First-principles data

rev-vdW-DF2 run on intermetallic MgZrAu (space group P4/nmm, tetragonal) finished: N(E) within ~0.2 eV of E_F = 0.348 states/eV per atom
rVV10 run on CrBr2 (chromium bromide) (space group Cmc21, orthorhombic) (remark: not the ground state) finished: bulk modulus = 21 GPa